Simulation summary

r2SCAN+rVV10 gives ScLiCs2Br6 in P-3m1 a volume of 32 Å³ per atom.
HSE06 predicts that BeMgRb2F6 in Fm-3m has a calculated band gap of 9.8 eV.
r2SCAN, of the electrons alone, at long wavelengths gives merwinite (MgCa3Si2O8) a refractive index of 1.743 and a birefringence of 0.024. As measured, MgCa3Si2O8 (P21/c) has a refractive index of 1.712 (merwinite, at 589 nm) and a size of the birefringence of 0.01 (merwinite, at 589 nm).
r2SCAN gives NiLiS2 in I-42d a density of 2.89 g/cm³, an energy above competing phases of 182 meV/atom and a cohesive energy of 3.71 eV/atom.
PBE predicts that Be3CuFe2 in P6_3/mmc has a density of 5.92 g/cm³, an energy above competing phases of 73 meV/atom, a cohesive energy of 4.22 eV/atom and a states at Fermi level of 0.35 per eV per atom.
r2SCAN predicts that ZrAs in P63/mmc has a volume of 21 Å³ per atom.
r2SCAN gives OsReCr2B2 in Fmm2 an energy of formation of -0.2 eV per atom.
PBEsol predicts that Co2TlTe2 in I4/mmm has a volume of 22 Å³ per atom.
r2SCAN gives Ti2MoRu in Fm-3m a density of 8.12 g/cm³, an energy above competing phases of 76 meV/atom, a cohesive energy of 5.72 eV/atom and a states at Fermi level of 0.83 per eV per atom.
r2SCAN+rVV10 predicts that ZnCa in Cmcm has a bulk modulus of 36 GPa, a shear modulus of 15 GPa and a Young's modulus of 40 GPa.
r2SCAN gives LiY2CuSn2 in P3m1 a bulk modulus of 69 GPa.
r2SCAN predicts that Mn6VGe6 in Immm has a net moment of 0.8 μB per atom.